Calculated properties

formula  symmetry  case  method  result  experiment
cubic NiO6RuSr2  Fm-3m, no. 225  -  r2SCAN  volumetric mass density 6.06 g/cc; E_hull (compound itself excluded from the hull) 46 meV atom⁻¹; atomization energy per atom 5.16 eV atom⁻¹; electronic DOS g(EF) 0.53 per eV per atom  -
YZn3N3  R-3m  -  HSE06  calculated bandgap energy 1.79 eV  -
trigonal rubidium aluminum sulfate (RbAl(SO4)2)  P-3, no. 147  -  HSE06  calculated minimum direct band gap 8.12 eV  -
2H-tin disulfide  -  -  r2SCAN  formation energy from the elements -0.49 eV atom⁻¹  formation enthalpy -167 kJ/mol (298 K)
rhombohedral K6MgSi8  R-3, no. 148  start: r²SCAN  G0W0 from r²SCAN  minimum direct band gap Eg (G0W0 on r2SCAN) 2.77 eV; r2SCAN-based G0W0 direct–fundamental gap difference 0.00 eV  -
rhombohedral Al2MgO6Ti  R3, no. 146  -  HSE06  calculated bandgap energy 5.30 eV  -
tetragonal Br6CsRbTh  I-4, no. 82  -  r²SCAN+rVV10  formation energy from the elements -2.05 eV atom⁻¹  -
trigonal AgSe2Y  P-3m1, no. 164  -  DD-r²SCANH with spin-orbit coupling  calculated bandgap energy 1.86 eV  -
rhombohedral Ga3Ir2Li6  R-3m, no. 166  -  r2SCAN  net magnetic moment μ 0.00 μB/atom  -
rhombohedral BaSn4Te5  R-3m, no. 166  -  r2SCAN  net magnetic moment μ 0.00 μB/atom  -
cubic RbSeTl  P-43m, no. 215  -  r²SCAN+rVV10  bulk modulus K 22 GPa  -
InThF7  C2  -  HSE06  calculated bandgap energy 7.05 eV  -
orthorhombic As3GaLi4Mn  Pmmn, no. 59  double counting: following, kelvin: 600  PBEsol+DMFT at 600 K, paramagnetic  DMFT bandgap Eg in the PM phase 0.0 eV; largest long-lived local moment along one axis in paramagnetic DMFT 4.6 Bohr magnetons; maximum DMFT instantaneous local moment √⟨m_z²⟩ 4.64 Bohr magnetons  -
Th2Ti4H13  R3  -  r2SCAN  formation energy from the elements -0.52 eV atom⁻¹  -
orthorhombic potassium tetrafluoroferrate(III) (KFeF4)  Cmc21, no. 36  -  r²SCAN+rVV10  largest atomic magnetic moment 3.91 Bohr magnetons; μ_0M_s 0.00 T; E(lowest non-FM order) − E(FM) -105 meV per magnetic atom  -
tetragonal Ag2Ba2NiO2S2  I4/mmm, no. 139  -  r2SCAN  formation energy from the elements -1.47 eV atom⁻¹  -